- amorphous Se<sub>72</sub>Ge<sub>15</sub>In<sub>13</sub>: r2SCAN+rVV10 (remark: a learned potential made the glass) high-frequency dielectric constant ε<sub>∞</sub> 7.10, ε<sub>s</sub> 12.9
- amorphous ZrO<sub>2</sub>-Al<sub>2</sub>O<sub>3</sub> (molar ratio 87:13): r2SCAN+rVV10 (remark: a learned potential made the glass) high-frequency dielectric constant ε<sub>∞</sub> 4.30, ε<sub>s</sub> 19.8
- amorphous SiO<sub>1.29</sub>N<sub>0.48</sub>: r2SCAN+rVV10 (remark: a learned potential made the glass) high-frequency dielectric constant ε<sub>∞</sub> 2.62, ε<sub>s</sub> 5.04
- amorphous SiO<sub>2</sub>-SrO (molar ratio 89:11): r2SCAN+rVV10 (remark: a learned potential made the glass) high-frequency dielectric constant ε<sub>∞</sub> 2.25, ε<sub>s</sub> 4.81
- amorphous SiO<sub>2</sub>-P<sub>2</sub>O<sub>5</sub>-B<sub>2</sub>O<sub>3</sub> (molar ratio 84.4:9.2:6.4): r2SCAN+rVV10 (remark: a learned potential made the glass) high-frequency dielectric constant ε<sub>∞</sub> 2.16, ε<sub>s</sub> 3.93
- amorphous (Na<sub>2</sub>O)<sub>0.339</sub>(SiO<sub>2</sub>)<sub>0.661</sub>: r2SCAN+rVV10 (remark: a learned potential made the glass) high-frequency dielectric constant ε<sub>∞</sub> 2.24, ε<sub>s</sub> 6.70
- amorphous SnO<sub>2</sub>-Ga<sub>2</sub>O<sub>3</sub>-MgO (molar ratio 60.8:17:22.2): r2SCAN+rVV10 (remark: a learned potential made the glass) high-frequency dielectric constant ε<sub>∞</sub> 3.89, ε<sub>s</sub> 13.3
- amorphous Zr<sub>0.47</sub>Al<sub>0.31</sub>Hf<sub>0.11</sub>Y<sub>0.11</sub>O<sub>1.49</sub>N<sub>0.2</sub>: r2SCAN+rVV10 (remark: a learned potential made the glass) high-frequency dielectric constant ε<sub>∞</sub> 4.42, ε<sub>s</sub> 19.9
- amorphous Hf<sub>0.54</sub>Si<sub>0.39</sub>Al<sub>0.07</sub>O<sub>0.79</sub>N<sub>0.79</sub>: r2SCAN+rVV10 (remark: a learned potential made the glass) high-frequency dielectric constant ε<sub>∞</sub> 4.76, ε<sub>s</sub> 16.6
- amorphous La<sub>2</sub>O<sub>3</sub>-ZrO<sub>2</sub>-Y<sub>2</sub>O<sub>3</sub>-Ta<sub>2</sub>O<sub>5</sub> (molar ratio 23.7:47.3:15.3:13.7): r2SCAN+rVV10 (remark: a learned potential made the glass) high-frequency dielectric constant ε<sub>∞</sub> 4.30, ε<sub>s</sub> 23.5
- amorphous SiO<sub>2</sub>-Al<sub>2</sub>O<sub>3</sub> (molar ratio 85.1:14.9): r2SCAN+rVV10 (remark: a learned potential made the glass; the cells have voids) high-frequency dielectric constant ε<sub>∞</sub> 2.25, ε<sub>s</sub> 4.35
- amorphous Se<sub>36</sub>Si<sub>35</sub>Ge<sub>29</sub>: r2SCAN+rVV10 (remark: a learned potential made the glass) high-frequency dielectric constant ε<sub>∞</sub> 11.1, ε<sub>s</sub> 14.1
- amorphous Si<sub>0.6</sub>C<sub>0.4</sub> (ρ = 2.417 g/cm³): r2SCAN+rVV10 (remark: a learned potential made the glass) high-frequency dielectric constant ε<sub>∞</sub> 11.7, ε<sub>s</sub> 17.5
- amorphous Si59Mg27B14 oxynitride with 54% N: r2SCAN+rVV10 (remark: a learned potential made the glass) high-frequency dielectric constant ε<sub>∞</sub> 3.22, ε<sub>s</sub> 7.77
- amorphous La92Hf8 oxynitride with 8% N: r2SCAN+rVV10 (remark: a learned potential made the glass) high-frequency dielectric constant ε<sub>∞</sub> 4.57, ε<sub>s</sub> 28.8
- amorphous (PbO)<sub>0.203</sub>(Bi<sub>2</sub>O<sub>3</sub>)<sub>0.052</sub>(Al<sub>2</sub>O<sub>3</sub>)<sub>0.049</sub>(SiO<sub>2</sub>)<sub>0.696</sub>: r2SCAN+rVV10 (remark: a learned potential made the glass) high-frequency dielectric constant ε<sub>∞</sub> 2.86, ε<sub>s</sub> 8.30
- amorphous Sb24Ge10Se66: r2SCAN+rVV10 (remark: a learned potential made the glass) high-frequency dielectric constant ε<sub>∞</sub> 9.19, ε<sub>s</sub> 19.5
- amorphous SnO<sub>2</sub>-Ga<sub>2</sub>O<sub>3</sub>-In<sub>2</sub>O<sub>3</sub> (18.4 mol% Ga<sub>2</sub>O<sub>3</sub> and 13.2 mol% In<sub>2</sub>O<sub>3</sub>, balance SnO<sub>2</sub>): r2SCAN+rVV10 (remark: a learned potential made the glass) high-frequency dielectric constant ε<sub>∞</sub> 4.18, ε<sub>s</sub> 13.7
- amorphous SiO<sub>2</sub>-MgO (molar ratio 55:45): r2SCAN+rVV10 (remark: a learned potential made the glass) high-frequency dielectric constant ε<sub>∞</sub> 2.47, ε<sub>s</sub> 6.40
- amorphous SiO<sub>2</sub>-K<sub>2</sub>O-B<sub>2</sub>O<sub>3</sub>-Li<sub>2</sub>O (molar ratio 67.5:18.5:10.6:3.3): r2SCAN+rVV10 (remark: a learned potential made the glass; the cells have voids) high-frequency dielectric constant ε<sub>∞</sub> 2.16, ε<sub>s</sub> 5.88
- amorphous Si53B36Zr11 oxide: r2SCAN+rVV10 (remark: a learned potential made the glass; the cells have voids) high-frequency dielectric constant ε<sub>∞</sub> 2.36, ε<sub>s</sub> 4.67
- amorphous Hf<sub>18.18</sub>N<sub>18.18</sub>O<sub>45.45</sub>Si<sub>18.18</sub>: r2SCAN+rVV10 (remark: a learned potential made the glass) high-frequency dielectric constant ε<sub>∞</sub> 3.86, ε<sub>s</sub> 12.3
- amorphous SiO<sub>2</sub>-SrO (molar ratio 61:39): r2SCAN+rVV10 (remark: a learned potential made the glass) high-frequency dielectric constant ε<sub>∞</sub> 2.59, ε<sub>s</sub> 7.97
- amorphous In39Sn39Ga22 oxide: r2SCAN+rVV10 (remark: a learned potential made the glass) high-frequency dielectric constant ε<sub>∞</sub> 4.24, ε<sub>s</sub> 15.8
- amorphous B<sub>61</sub>C<sub>21</sub>N<sub>18</sub> (ρ = 2.033 g/cm³): r2SCAN+rVV10 (remark: a learned potential made the glass) high-frequency dielectric constant ε<sub>∞</sub> 7.89, ε<sub>s</sub> 11.0
- amorphous B<sub>69</sub>H<sub>21</sub>N<sub>10</sub> (ρ = 1.824 g/cm³): r2SCAN+rVV10 (remark: a learned potential made the glass; the alloy has partly unmixed) high-frequency dielectric constant ε<sub>∞</sub> 6.78, ε<sub>s</sub> 9.04
- amorphous Al<sub>2</sub>O<sub>3</sub>-SiO<sub>2</sub>-HfO<sub>2</sub>-MgO (molar ratio 19.8:37.1:28.7:14.4): r2SCAN+rVV10 (remark: a learned potential made the glass) high-frequency dielectric constant ε<sub>∞</sub> 3.00, ε<sub>s</sub> 9.76
- amorphous Ge<sub>47</sub>Se<sub>45</sub>As<sub>8</sub>: r2SCAN+rVV10 (remark: a learned potential made the glass) high-frequency dielectric constant ε<sub>∞</sub> 12.2, ε<sub>s</sub> 22.5
- amorphous Al<sub>2</sub>O<sub>3</sub>-SiO<sub>2</sub>-HfO<sub>2</sub>-ZrO<sub>2</sub> (molar ratio 48.1:23.7:14.8:13.3): r2SCAN+rVV10 (remark: a learned potential made the glass) high-frequency dielectric constant ε<sub>∞</sub> 3.07, ε<sub>s</sub> 10.2
- amorphous ZrO<sub>2</sub>-TiO<sub>2</sub>-Bi<sub>2</sub>O<sub>3</sub> (molar ratio 69.5:23.5:7): r2SCAN+rVV10 (remark: a learned potential made the glass) high-frequency dielectric constant ε<sub>∞</sub> 5.02, ε<sub>s</sub> 27.6
- amorphous TiO<sub>2</sub>-Nb<sub>2</sub>O<sub>5</sub>-Bi<sub>2</sub>O<sub>3</sub>-TeO<sub>2</sub> (molar ratio 44.2:6.1:4.4:45.3): r2SCAN+rVV10 (remark: a learned potential made the glass) high-frequency dielectric constant ε<sub>∞</sub> 4.89, ε<sub>s</sub> 25.1
- amorphous HfO<sub>2</sub>-TiO<sub>2</sub>-Al<sub>2</sub>O<sub>3</sub>-SiO<sub>2</sub> (molar ratio 60.3:25.4:5.8:8.5): r2SCAN+rVV10 (remark: a learned potential made the glass) high-frequency dielectric constant ε<sub>∞</sub> 4.28, ε<sub>s</sub> 18.6